Calculated properties

At the hybrid DFT (HSE06) level, the gallium–tungsten complex (GaHf–WHf) in ordered Hf0.5Zr0.5O2 in Pc, No. 7 (polar orthorhombic phase, Hf and Zr in alternate (001) planes, charge -1, spin 1, about C1 symmetry, nucleus: Zr with 7 O at 2.08 to 2.29 Å, 3.38 Å from the atom with the most spin) (remark: hardly checked against measurements for such a metal; the isotropic part lacks core polarization) shows an axial ⁹¹Zr hyperfine coupling b (A∥ = a + 2b) of -0.53 MHz.
At the PBEsol on HSE06 geometries level, the gallium–silicon complex (GaZr–SiZr) in monoclinic zirconia in P21/c, No. 14 (charge 0, spin 1/2, about C1 symmetry, nucleus: Zr with 7 O at 2.06 to 2.22 Å, 2.22 Å from the atom with the most spin) (remark: a lower, rearranged state exists; the isotropic part lacks core polarization) shows an axial ⁹¹Zr hyperfine coupling b (A∥ = a + 2b) of 0.47 MHz.